First-principles data

We ran r²SCAN on CaNb4Pd2 (I4/mmm, no. 139) and found that its net magnetization is 0.00 μB per atom. When Ir2Si3 (P21/m, no. 11) is calculated with r²SCAN, the volumetric mass density is 10.72 g/cm3, the energy relative to competing phases is 74 meV per atom, the atomization energy per atom is 6.26 eV atom⁻¹ and the N(EF) is 0.14 per eV per atom. We ran r²SCAN on Nb15Fe16Sb16 (P-42m, no. 111) (remark: the magnetic order is undecided) and found that its net magnetization is 0.00 μB per atom. When Hf8MnB18 (R-3m) is calculated with r²SCAN, the volume per atom is 9.8 Å^3/atom.